Computed values

Calculations on Cu3Pt (space group R-3m, No. 166) (in the unit cell of CoCu3) with DFT-PBE yield a N(E) within ~0.2 eV of EF of 0.298 states/eV per atom and an average electron speed at the Fermi level of 9.408 10⁵ m/s.

Calculations on Sn4Ge3C (space group P-43m, No. 215) (under uniaxial strain of -1.2% in the [111] direction) with DFT-PBEsol (remark: doubtful) yield a N(E) within ~0.2 eV of EF of 0.119 states/eV per atom.

Calculations on LaYN2 (space group P4/mmm, No. 123) with DFT (LDA) (remark: doubtful) yield a N(E) within ~0.2 eV of EF of 0.110 states/eV per atom.

With DFT-PBEsol, we obtain for In2S (space group Pn-3m, No. 224) a N(E) within ~0.2 eV of EF of 1.292 states/eV per atom.

Calculations on MoTaS2Se2 (space group P-6m2) with rSCAN yield a N(E) within ~0.2 eV of EF of 0.420 states/eV per atom.

Calculations on CuCaP (space group P63/mmc, No. 194) (under uniaxial strain of +1.5% in the [0001] direction) with revTPSS yield a N(E) within ~0.2 eV of EF of 0.177 states/eV per atom.

With AM05, we obtain for NiPd2CoGe4 (space group Pm, No. 6) (+1% equibiaxial strain in (001)) a N(E) within ~0.2 eV of EF of 0.334 states/eV per atom.

Calculations on Pb2SbCl (space group P4/mmm) with LAK yield a N(E) within ~0.2 eV of EF of 0.230 states/eV per atom.

Calculations on AgInO (space group P4/mmm, No. 123) with AM05 yield a N(E) within ~0.2 eV of EF of 0.168 states/eV per atom and an average electron speed at the Fermi level of 7.079 10⁵ m/s.

With r2SCAN+rVV10, we obtain for Sn2VS5Se (space group P3m1, No. 156) a N(E) within ~0.2 eV of EF of 0.197 states/eV per atom, a DOS spin polarization near EF of 86.37 % and a max. atomic spin moment ms of 1.382 Bohr magnetons.

Calculations on NbPtS2Se2 (space group P3m1, No. 156) with vdW-DF-cx yield a N(E) within ~0.2 eV of EF of 0.614 states/eV per atom.

Calculations on NbSiC2 (space group R3m) (-1.5% uniaxial strain along [1-100]) with DFT-PBEsol yield a N(E) within ~0.2 eV of EF of 0.464 states/eV per atom, an average electron speed at the Fermi level of 3.402 10⁵ m/s, an E_strain of 2.945 meV per atom and a uniaxial stress (+ tensile, − compressive) of -4.703 GPa.

Calculations on cubic SrRuO3 (space group Pm-3m) (at 10 GPa) with DFT (LDA) yield a N(E) within ~0.2 eV of EF of 0.956 states/eV per atom and a max. atomic spin moment ms of 0.001 Bohr magnetons. In the lab, SrRuO3 (perovskite, Pnma) at ambient pressure shows an ordered moment of 1.4 μB (for Ru, neutron diffraction).

With DFT (LDA), we obtain for LaB6 (space group Pm-3m, No. 221) (external pressure of 2.5 GPa) a N(E) within ~0.2 eV of EF of 0.127 states/eV per atom.

Calculations on VTiN2 (space group P-6m2, No. 187) (external pressure of 4 GPa) with DFT (r2SCAN) yield a N(E) within ~0.2 eV of EF of 0.510 states/eV per atom and an average electron speed at the Fermi level of 2.935 10⁵ m/s.

With DFT-PBEsol, we obtain for InAuCu2 (space group F-43m, No. 216) a N(E) within ~0.2 eV of EF of 0.264 states/eV per atom and an average electron speed at the Fermi level of 12.82 10⁵ m/s.

With DFT (r2SCAN), we obtain for AlIn2P2Sb (space group P3m1, No. 156) (in the unit cell of In2AlAs2Sb) (remark: doubtful) a N(E) within ~0.2 eV of EF of 0.024 states/eV per atom.

With PW91, we obtain for Al2B2N3Sb (space group P3m1) (at 20 GPa) a N(E) within ~0.2 eV of EF of 0.146 states/eV per atom.

With rev-vdW-DF2, we obtain for YRh2 (space group Fd-3m) (-2.25% biaxial strain in the (001) plane) (remark: doubtful: the k-mesh, or the interpolation on it, may be too coarse) a N(E) within ~0.2 eV of EF of 0.545 states/eV per atom.

Calculations on Al2Ta3C5 (space group C2/m) with rVV10 yield a N(E) within ~0.2 eV of EF of 0.181 states/eV per atom.

Calculations on ThCr2Si2-type LaCo2Si2 (space group I4/mmm) with WC yield a N(E) within ~0.2 eV of EF of 0.787 states/eV per atom.

With DFT-PBEsol, we obtain for MnCo3PbGa3 (space group R3) (-2% biaxial strain in the (0001) plane) (remark: doubtful) a N(E) within ~0.2 eV of EF of 0.385 states/eV per atom and a DOS spin polarization near EF of -18.22 %.

With DFT-PBE, we obtain for In2NP (space group P3m1, No. 156) a N(E) within ~0.2 eV of EF of 0.125 states/eV per atom.

With r2SCAN+rVV10, we obtain for HfS2 (space group P-3m1) (on the lattice of NbS2) a N(E) within ~0.2 eV of EF of 0.057 states/eV per atom.

Calculations on hexagonal close-packed Rh (under uniaxial strain of -1% in the [0001] direction) with revPBE yield a N(E) within ~0.2 eV of EF of 1.743 states/eV per atom.

With TPSS, we obtain for PtSnS2Te2 (space group P2/m, No. 10) a N(E) within ~0.2 eV of EF of 0.221 states/eV per atom.

Calculations on a sheet of VTaAs2Br2 with DFT-PBEsol yield a N(E) within ~0.2 eV of EF of 0.713 states/eV per atom, a DOS spin polarization near EF of -33.72 % and a max. atomic spin moment ms of 0.725 Bohr magnetons.

With DFT-PBE, we obtain for BiInCo2 (space group P21, No. 4) (external pressure of 4 GPa) (remark: doubtful) a N(E) within ~0.2 eV of EF of 0.673 states/eV per atom.

With DFT-PBEsol, we obtain for TlSbPBr (space group R3m) (+1.6% biaxial strain in the (0001) plane, other dimensions held) a N(E) within ~0.2 eV of EF of 0.115 states/eV per atom, an E_strain of 3.451 meV per atom and a mean in-plane stress (negative in compression) of 1.265 GPa.

With optB88-vdW, we obtain for AlZn (space group R-3m, No. 166) a N(E) within ~0.2 eV of EF of 0.342 states/eV per atom and an average electron speed at the Fermi level of 14.02 10⁵ m/s.

With MS2, we obtain for Ta3Si5 (space group P4/mmm, No. 123) (in the unit cell of Ta3Ge5) a N(E) within ~0.2 eV of EF of 0.775 states/eV per atom.

With DFT-PBEsol, we obtain for Sn2NiCu3Ag2 (space group Pm, No. 6) a N(E) within ~0.2 eV of EF of 0.348 states/eV per atom.